First-principles data

With DFT (PBEsol), we obtain for the (010) surface of MnRh3Pt [P21/m] (5.7 Å film) (remark: not the ground state) a magnetic moment of 0.58 μB per atom. Calculations on Ir3CoSi2 [Pmc21] with HSE06 hybrid DFT yield a magnetic moment of 0.17 μB per atom. With DFT (PBEsol), we obtain for a (110) slab of ordered MgZr0.5Ti0.5 (approx. thickness 8 Å, Ag instead of the outermost Mg) a magnetic moment of 0.12 μB per atom. With DFT-LDA, we obtain for a (10-10) slab of rubidium vanadium bromide (RbVBr3) (approx. thickness 13 Å, Cs instead of the outermost Rb) a magnetic moment of 0.58 μB per atom. With r2SCAN meta-GGA, we obtain for the (100) surface of TiVO4 [Pmma] (7.6 Å film) a magnetic moment of 0.17 μB per atom. With PBEsol+SOC, we obtain for PbFCl-type cerium oxychloride(100) (6.0-Å-thick slab) a magnetic moment of 0.31 μB per atom. With r2SCAN meta-GGA, we obtain for potassium iron selenide (KFe2Se3) [Cmcm] a magnetic moment of 0.83 μB per atom. With r2SCAN+SOC, we obtain for a (0001) film of V4Mo (about 9 Å thick ({111} on the underlying cubic axes), with Ti for the outermost V) a magnetic moment of 0.39 μB per atom.